First-principles data

[HSE06] rhombohedral Ti3AlC in R-3m: density of states within about 0.4 eV of the Fermi level = 0.467 states/eV per atom
[HISS] rhombohedral AgSnBi in R-3m, V_{Sn}^0, 24-atom host supercell: density of states within about 0.4 eV of the Fermi level = 0.237 states/eV per atom
[r²SCAN] monoclinic Sr2Au2Al in C2/m: density of states within about 0.4 eV of the Fermi level = 0.605 states/eV per atom
[HSE06] monoclinic Sr3Cu9Al2 in C2/m, Zn_{Cu} (4-fold site), substituted fraction x = 1/18: density of states within about 0.4 eV of the Fermi level = 0.374 states/eV per atom
[HISS] Ta2Ni3 in P4/nmm, V substituting for Ta (10-fold site), 1 in 16: density of states within about 0.4 eV of the Fermi level = 0.301 states/eV per atom
[BEEF-vdW] trigonal Mg3ScZn8 in P3m1, V_{Zn}^0 (site 3 of 4), 36-atom host supercell: density of states within about 0.4 eV of the Fermi level = 0.381 states/eV per atom
[HSE06] A15 Cr3Pt in Pm-3n, Sn_{Pt}, substituted fraction x = 1/8 (remark: doubtful: the cells may differ in a second way, such as a distortion that only some of them made, so their differences needn't come from the stated change): density of states within about 0.4 eV of the Fermi level = 0.813 states/eV per atom
[OFR2] Co2B in I4/mcm, V substituting for Co, 6.25% V: density of states within about 0.4 eV of the Fermi level = 0.896 states/eV per atom, spin polarisation near the Fermi level = -43.34 %, net spin moment of the cell = 14.99 μB, largest spin moment on one atom = 1.339 μB